According to HSE06 ΔSCF on r2SCAN+rVV10 geometries, a surface Ge atom (bonded to 3 Ge, and to Mo of the adsorbate; 1.8 Å below the adsorbate-free surface's top heavy atom) beside the adsorbed product of the step MoO2Cl* → MoO2* + Cl* (earlier: MoO2Cl2 dissociates at its bond to Cl) on bare Ge(100) p(2×2) surface with tilted dimers (adsorbed at an areal density of 0.78/nm²) (remark: its lab check passed, but had no case like this; a 3p hole stands in for the 3d one; the product may have lower forms) has a core-level Ge 3d5/2 binding energy (from the vacuum level of the adsorbate-free surface, calibrated to one measured line) of 33.55 eV and a core-level Ge 3d5/2 binding-energy shift (relative to the substrate's own line) of -0.27 eV.